Simulation summary

Compound  Symmetry  Method  EFG Vzz (Cs) [×10²¹ V/m²]  Cs-site field-gradient asymmetry parameter  Modulus of the cesium nuclear quadrupole coupling e²Qq/h [MHz]  Highest pure quadrupole resonance frequency of cesium [MHz]  EFG Vzz (Lu) [×10²¹ V/m²]  Lu-site field-gradient asymmetry parameter
ZnLuCsS3  Cmcm  r²SCAN+rVV10  7.67  0.39  0.636  0.134  8.67  0.40